formula, case, method, remark, core-level O 1s binding-energy shift (relative to its element's mean in the defect-free film) [eV]
low-density a-InGaZnO₄ (ρ = 5.24 g/cm³), "O atom (neighbours Ga at 1.84 Å (which has 4 O), Ga at 1.84 Å (4 O), Zn at 2.02 Å (4 O)), pristine, quenched model 7", LAK ΔSCF on r²SCAN geometries, not checked against measurements; a learned potential made the glass, 0.44